Q: What does r2SCAN+U give for Cs3Mn3V4O16 in #2?
A: The MFP above which phonons contribute half of κ_L at 300 K from the Boltzmann transport equation with r²SCAN+U is 2.1 nm and the four-phonon scattering fraction for heat-carrying modes at 300 K from the Boltzmann transport equation with r2SCAN+U is 20.5 %.